Computed values

| formula | symmetry | functional | calculated Eg [eV] |
|---|---|---|---|
| WTiV₂O₈ | P2/m | DFT-PBEsol | 0.00 |